{"compound": "CuLaO₂", "space_group": "P6₃/mmc", "system": "(0001)-plane biaxial strain: +1%, cell clamped out of plane", "method": "PBEsol+D3(BJ)", "energy relative to the unstrained cell [meV/atom]": 2.327, "mean in-plane stress, positive in tension [GPa]": 2.357}
{"compound": "CaHf₂O₇Zr", "space_group": "C2", "system": "(001)-plane biaxial strain: +2%, cell clamped out of plane", "method": "PBEsol", "energy relative to the unstrained cell [meV/atom]": 10.14, "mean in-plane stress, positive in tension [GPa]": 5.167}
{"compound": "Co₂Ta₃W", "space_group": "Fmm2", "system": "(001) biaxial strain, ε = -1.5%", "method": "EAM (force field)", "energy relative to the unstrained cell [meV/atom]": 6.875, "mean in-plane stress, positive in tension [GPa]": -4.893}
{"compound": "Ga₂SSeTe₂Zn", "space_group": "P1", "system": "(100) biaxial strain, ε = -2%", "method": "LDA", "energy relative to the unstrained cell [meV/atom]": 5.271, "mean in-plane stress, positive in tension [GPa]": -1.715}
{"compound": "Ru₅Si₄Ta", "space_group": "P4/mmm", "system": "(110) biaxial strain, ε = -0.75%", "method": "SevenNet-0 (machine-learned potential)", "energy relative to the unstrained cell [meV/atom]": 1.332, "mean in-plane stress, positive in tension [GPa]": -2.181}
{"compound": "AgLiO₄Sr₂", "space_group": "P4/mmm", "system": "-1.5% uniaxial strain parallel to [001]", "method": "MACE-MPA-0+D3(BJ) (machine-learned potential)", "energy relative to the unstrained cell [meV/atom]": 1.520, "uniaxial stress, positive in tension [GPa]": -2.312}
{"compound": "wurtzite BeO", "space_group": "P6₃mc", "system": "(112̄0) biaxial strain, ε = +1.5%", "method": "Tersoff (force field)", "energy relative to the unstrained cell [meV/atom]": 5.211, "mean in-plane stress, positive in tension [GPa]": 7.324}
{"compound": "geikielite (MgO₃Ti)", "system": "(112̄0) biaxial strain, ε = +3%", "method": "r2SCAN", "energy relative to the unstrained cell [meV/atom]": 17.38, "mean in-plane stress, positive in tension [GPa]": 8.672}